DFT results

Within DFT (r2SCAN), HfZrTi4 (space group P3m1) is found to have a crystal density of 6.67 g/cm^3, an energy above the convex hull of competing phases of 32 meV per atom, a cohesive energy of 5.11 eV per atom and a DOS at the Fermi level of 0.64 per eV per atom.
Experimentally, BiFeO3 (rhombohedral R3c) has a density of 8.33 g/cm³ (powder, X-ray density, XRD Rietveld). Within DFT (r2SCAN), BFO (space group P2/c) is found to have a crystal density of 6.10 g/cm^3, an energy above the convex hull of competing phases of 66 meV per atom and a cohesive energy of 4.51 eV per atom.
Within DFT (r2SCAN), Mg3SiS4Br2 (space group P-1) is found to have a crystal density of 2.97 g/cm^3 and a cohesive energy of 3.84 eV per atom.
CsAlTi2O6 (space group Immm) was studied in r²SCAN+rVV10, where its crystal density equals 4.19 g/cm^3 and its cohesive energy equals 6.33 eV per atom.
Within r²SCAN+U, zircon-type yttrium chromate(V) is found to have a crystal density of 4.31 g/cm^3 and an energy above the convex hull of competing phases of -25 meV per atom.
In experiments on ScS (Fm-3m), the density is 3.59 g/cm³ (pycnometry). NaCl-type scandium monosulfide was studied in r²SCAN+D4, where its crystal density equals 3.66 g/cm^3 and its DOS at the Fermi level equals 0.504 per eV per atom.
Within DFT (r2SCAN), BaLaCuGaO5 (space group Cc) is found to have a crystal density of 6.25 g/cm^3, an energy above the convex hull of competing phases of 3 meV per atom and a cohesive energy of 5.48 eV per atom.
Na2PdP (space group P6_3/mmc) was studied in DFT (r2SCAN), where its crystal density equals 3.89 g/cm^3, its cohesive energy equals 2.85 eV per atom and its DOS at the Fermi level equals 0.30 per eV per atom.